r2SCAN+rVV10 with HSE06 band edges predicts that single-layer SnSe on a TiTe2 electrode (remark: this method failed a lab check: a barrier's change between two contacts, against spectra) has an n-type SBH of 1.405 eV and a p-type SBH of 0.14 eV.

HSE06+SOC predicts that the InP–In0.875Ga0.125As heterointerface on a (001) InAs0.1875P0.8125 substrate has a CBM of In0.875Ga0.125As relative to InP of -0.463 eV, a VBM of InP relative to In0.875Ga0.125As of -0.493 eV, a computed energy gap of InP of 1.320 eV and a computed energy gap of In0.875Ga0.125As of 0.363 eV.

r2SCAN with HSE06 band edges predicts that HfSi in contact with Si(001), with C segregation (remark: this method failed its lab check) has an n-type SBH of 0.49 eV and a p-type SBH of 0.63 eV.

r2SCAN predicts that CaSi in contact with β-Ga2O3(100) has an interfacial energy γ of -3.37 J/m2.

r2SCAN+rVV10 gives P-4m2 AlInAs2(112) [zincblende (110)] on P-4m2 AlInP2(112) [zincblende (110)], fit 2 a work of separation (WoS) of 1.83 J/m2, a shortest cross-interface distance d_min of 2.38 Å and a dipole at the interface of -0.05 eV.

r2SCAN+rVV10 gives Pnnm CuSe2(010) on I-42m Cu2ZnGeSe4(103) (remark: this method failed a lab check: work of separation) a work of interfacial separation of 0.49 J/m2.

r2SCAN with HSE06 band edges predicts that Eu in contact with InAs(001) (remark: this method failed a lab check: a barrier's change between two contacts on one III–V crystal; this method failed a lab check: a barrier's change between two nitrides or other such compounds on Si or Ge) has an n-type SBH of -0.78 eV and a p-type SBH of 1.03 eV.

r2SCAN+rVV10 with HSE06 band edges predicts that cubic Nb3Pt(110) deposited on cubic CdSe(110) (remark: this method failed a lab check: a barrier's change between two metals on one substrate) has an n-type SBH of -0.09 eV and a p-type SBH of 1.48 eV.

r2SCAN+rVV10 with HSE06 band edges predicts that the hexagonal WS2(0001)/rhombohedral Ca2Pt3O8(0001) heterojunction has a VBM of WS2 relative to Ca2Pt3O8 of -0.03 eV and a CBM of WS2 relative to Ca2Pt3O8 of -1.49 eV.

r2SCAN+rVV10 gives tetragonal TiAl(101) on a monoclinic TiS3(001) substrate (remark: this method failed a lab check: work of separation) a work of interfacial separation of 2.24 J/m2.

r2SCAN predicts that Er3Si5 on Si(001), with segregated Cl has an interfacial energy γ of 0.51 J/m2.

HSE06 with r2SCAN's spin-orbit shift gives WSeTe/WTeS bilayer a computed energy gap of WTeS of 1.649 eV and a computed energy gap of WSeTe of 1.493 eV.